Calculated properties

trigonal C2 Si1 V1(11-20) slab in P3m1, d_slab = 7.8 Å / PBE (remark: doubtful: it includes the strain energy of another functional's geometry) / surface energy per unit area: 2.32 J/m2
ZrPtSi2 in Pmn21, (100) surface, 12.3 Å film / PET-OMat-S (machine-learned potential) / surface energy per unit area: 1.17 J/m2
beta-gallium oxide(100) slab, d_slab = 12.1 Å / PW91 (remark: doubtful: it includes the strain energy of another functional's geometry) / surface energy per unit area: 0.56 J/m2
monoclinic TaAs2 (tantalum diarsenide) in C2/m, (100) face, d_slab = 12.2 Å / PBEsol / surface energy per unit area: 1.74 J/m2
orthorhombic Ge1 N2 Sn1(010) slab in Ima2, d_slab = 3.9 Å / PBEsol (remark: doubtful: it includes the strain energy of another functional's geometry) / surface energy per unit area: 1.18 J/m2
tetragonal Al1 N5 Sc4(110) slab in I4/m, d_slab = 4.9 Å / PBEsol / surface energy per unit area: 2.26 J/m2
rhombohedral Ga1 Mg1 O4 Sc1(11-20) slab in R3m, d_slab = 6.6 Å / PBE (remark: doubtful: it includes the strain energy of another functional's geometry) / surface energy per unit area: 1.15 J/m2
monoclinic YNbO4 (yttrium niobate) in P2/c, (001) face, d_slab = 5.3 Å / LDA (remark: doubtful: it includes the strain energy of another functional's geometry) / surface energy per unit area: 1.28 J/m2
rhombohedral Hg1 S5 Zn4(11-20) slab in R3m, d_slab = 3.8 Å / SevenNet-0 (machine-learned potential) / surface energy per unit area: 0.26 J/m2
tetragonal Al1 K1 Te2(101) slab in I4/mcm, d_slab = 10.7 Å / PBEsol / surface energy per unit area: 0.37 J/m2
Cr3S4-type tricobalt tetraselenide(001) slab, d_slab = 5.4 Å / PET-OMat-S (machine-learned potential) / surface energy per unit area: 0.69 J/m2
Li3Cl2I in I4/mmm, (110) surface, 5.5 Å film / PET-OMAD-S (machine-learned potential) / surface energy per unit area: 0.05 J/m2
orthorhombic Cd1 S2 Se1 Zn2(100) slab in Imm2, d_slab = 3.9 Å / AM05 (remark: doubtful: it includes the strain energy of another functional's geometry) / surface energy per unit area: 0.34 J/m2
alpha-PbO2-type GeO2 in Pbcn, (100) surface, 4.3 Å film / PBE (remark: doubtful: it includes the strain energy of another functional's geometry) / surface energy per unit area: 1.26 J/m2
rock-salt yttrium bismuthide(110) slab in Fm-3m, d_slab = 13.2 Å / WC (remark: doubtful: it includes the strain energy of another functional's geometry) / surface energy per unit area: 1.04 J/m2
orthorhombic BaI2 in Pnma, (010) surface, 5.4 Å film / PBE / surface energy per unit area: 0.03 J/m2
orthorhombic C3 Hf1 Si2(110) slab in Cmc21, d_slab = 9.9 Å / r2SCAN / surface energy per unit area: 2.30 J/m2
ZrTi in P-3m1, (10-10) surface, 7.9 Å film / optB86b-vdW (remark: doubtful: it includes the strain energy of another functional's geometry) / surface energy per unit area: 1.93 J/m2
hexagonal Co1 Ni3(0001) slab in P63/mmc, d_slab = 8.0 Å / WC (remark: doubtful: it includes the strain energy of another functional's geometry) / surface energy per unit area: 2.25 J/m2
bcc iron(111) slab in Im-3m, d_slab = 7.2 Å / PBE+rVV10L (remark: doubtful: it includes the strain energy of another functional's geometry) / surface energy per unit area: 3.15 J/m2 [measured: Fe (Im-3m): mean surface energy 2.1 J/m² (generally measured just below the melting point)]
hexagonal Ba1 Cu1(10-10) slab in P63/mmc, d_slab = 3.9 Å / PET-MAD-S 1.6 (machine-learned potential) / surface energy per unit area: 0.65 J/m2
tetragonal Ge1 Mo1 Si3 W1(110) slab in P4mm, d_slab = 6.8 Å / PW91 (remark: doubtful: it includes the strain energy of another functional's geometry) / surface energy per unit area: 2.05 J/m2
orthorhombic Cs2S3 (dicesium trisulfide) in Cmc21, (100) face, d_slab = 11.4 Å / r2SCAN / surface energy per unit area: 0.20 J/m2
monoclinic Cu3 In2 O6 Y1(010) slab in C2/m, d_slab = 5.1 Å / MACE-MPA-0 (machine-learned potential) / surface energy per unit area: 0.83 J/m2